Calculations on a (1 0 0) slab of ScIn2AlN4 [I-4] (7.2 Å slab) with r²SCAN yield a work function of 5.5 eV.